## monoclinic HfO2 (space group P21/c), N on O's site, on the O site with 3 Hf neighbours at a mean 2.08 Å, net spin 1 μB at charge +6 and 0 μB at charge +5, in a metastable form at charge +5
DD-r2SCAN results
remark: it has rearranged away from the named sites; an unsure charge correction; such values missed their lab check
vertical emission energy if radiative (electron capture at charge +6): 3.78 eV